Calculated properties

r²SCAN+rVV10 run on RaPbSe2 (space group Pmm2) finished: nearest neighbours (Pb–Se) = 2.92 Å, nearest neighbours (Ra–Se) = 3.26 Å
r²SCAN+rVV10 run on Cs5P5Se12 (space group P-4) finished: nearest neighbours (P–Se) = 2.13 Å, nearest neighbours (Cs–Se) = 3.62 Å